Si3B4O12 (space group P1, #1) by r²SCAN+rVV10 -> energy relative to competing phases 47 meV/atom
Ti4O7 (space group C2/m, #12) by r²SCAN -> energy relative to competing phases 7 meV/atom
ordered Mg0.875Zn0.125O (space group P4/mmm, #123) by r²SCAN -> energy relative to competing phases 12 meV/atom
Hg2GaC (space group P2_1/c, #14) by r²SCAN (remark: with spin-orbit coupling) -> energy relative to competing phases 58 meV/atom
CsAg4InSnAs4Se12 (space group I-4, #82) by r²SCAN+rVV10 -> energy relative to competing phases 18 meV/atom
TeSe2 (space group R-3m, #166) by r²SCAN+rVV10 -> energy relative to competing phases 19 meV/atom
CaP3NOF18 (space group P1, #1) by r²SCAN+rVV10 -> energy relative to competing phases 8 meV/atom
HfNbV3Mo (space group R3m) by r²SCAN -> energy relative to competing phases 9 meV/atom, electronic DOS g(E_F) 1.51 per eV per atom
Li3ScTi4Co2Ni3Ge5 (space group P1) by r²SCAN+rVV10 -> energy relative to competing phases 10 meV/atom
SnAs2Te4 (space group R-3m) by r²SCAN+rVV10 (remark: with spin-orbit coupling) -> energy relative to competing phases 31 meV/atom
PbPoS3 (space group R3c) by r²SCAN+rVV10 (remark: with spin-orbit coupling) -> energy relative to competing phases 101 meV/atom
CsLiBe2I3BrCl2 (space group P1) by r²SCAN+rVV10 -> energy relative to competing phases 33 meV/atom
BiAsO3 (space group Cc) by r²SCAN+D4 -> energy relative to competing phases 19 meV/atom
TeO2 (space group P4_12_12, #92) by HSE -> energy relative to competing phases -77 meV/atom
AgScS2 (space group P3m1, #156) by r²SCAN+rVV10 -> energy relative to competing phases 14 meV/atom
PdSn2O6 (space group P42/mnm) by r²SCAN -> energy relative to competing phases 24 meV/atom
CuMoO4 (space group C2/c) by r²SCAN+U -> energy relative to competing phases 38 meV/atom
Ba2CuTeO6 (space group Cmc2_1, #36) by r²SCAN+U -> energy relative to competing phases -22 meV/atom
NaCaTiTaO6 (space group Pc, #7) by r²SCAN -> energy relative to competing phases 12 meV/atom
Zr4N3Cl2 (space group P-3m1, #164) by r²SCAN+D4 -> energy relative to competing phases 25 meV/atom, electronic DOS g(E_F) 0.49 per eV per atom
SrCuBS4 (space group I4/mcm, #140) by r²SCAN -> energy relative to competing phases 28 meV/atom
Li3Mg2ZnAs3 (space group I-4m2, #119) by r²SCAN -> energy relative to competing phases 48 meV/atom, cohesive energy (E_coh) 2.78 eV/atom
BeBCN3 (space group P6_3/m, #176) by r²SCAN -> energy relative to competing phases -9 meV/atom
Na3Cu3SeS2 (space group Cmcm, #63) by r²SCAN+rVV10 -> energy relative to competing phases 31 meV/atom